With GGA-PBEsol, we obtain for Ba₂Au₂Sn (space group Immm) a formation energy of -0.73 eV/atom.

With SCAN+rVV10, we obtain for Ta3W2Mo (space group P4/mmm) (remark: doubtful: it includes the strain energy of another functional's geometry) a formation energy of -0.13 eV/atom.

With GGA-PBEsol, we obtain for HgZnSeTe (space group P3m1) a formation energy of -0.29 eV/atom.

With HSE, we obtain for Rb₂CdZn₂O₄ (space group C2/m) a formation energy of -1.28 eV/atom.

With r²SCAN, we obtain for LiCuAg₃Zn₄ (space group Imm2) a formation energy of -0.07 eV/atom.

With r²SCAN, we obtain for HfSi₆C₇ (space group Imm2) a formation energy of -0.28 eV/atom.

With r²SCAN, we obtain for ScVO₃ (space group R3̄) a formation energy of -3.21 eV/atom.

Calculations on Tl4InI5 (space group Immm) with r²SCAN yield a formation energy of -0.82 eV/atom.

With r²SCAN, we obtain for SnHgS2 (space group R-3m) a formation energy of -0.35 eV/atom.

Calculations on HfAu₄Hg (space group C2/m) with BEEF-vdW (remark: doubtful: it relaxed to a cell whose proportions differ from the given one's by over 8%) yield a formation energy of -0.19 eV/atom.

Calculations on RbSrCl3 (space group Pnma) with GGA-PBEsol yield a formation energy of -2.34 eV/atom.

With GGA-PBEsol, we obtain for Co₃Sn₄ (space group R3̄m) a formation energy of -0.06 eV/atom.